DFT results

orthorhombic ordered V<sub>3</sub>Sn<sub>0.75</sub>Si<sub>0.25</sub> in #47 | r2SCAN meta-GGA | number of 3d electrons per vanadium atom in filled states 4.0 | mean energy of the filled vanadium 3d states measured from the Fermi level -1.47 eV | number of 5s electrons per tin atom in filled states 1.3 | mean energy of the filled tin 5s states measured from the Fermi level -8.61 eV | number of 5p electrons per tin atom in filled states 3.3 | mean energy of the filled tin 5p states measured from the Fermi level -3.43 eV